Formula & System & Theory & Remark & Work function of the uncoated surface [eV] \\
\hline
clean Ir(111) & ordered monolayer of the phosphonic acid C6H7O3P (R-PO(OH)2 → RPO3* + H2, R = phenyl), areal density 4.49 nm⁻², 2-molecule supercell & r2SCAN+rVV10 on rev-vdW-DF2 geometries & not checked against measurements & 5.64 \\
bare Ta(110) & ordered monolayer of the phosphonic acid C8H19O3P (R-PO(OH)2 → RPO3* + H2, R = octyl), 5.21 molecules per nm², 2 per cell & optB88-vdW on rev-vdW-DF2 geometries & not checked against measurements; noisy by about 0.05 eV & 4.99 \\
clean Al(111) & ordered monolayer of the phosphonic acid C12H27O3P (R-PO(OH)2 → RPO3* + H2, R = dodecyl), areal density 4.15 nm⁻², 2-molecule supercell & BEEF-vdW on rev-vdW-DF2 geometries & not checked against measurements & 4.27 \\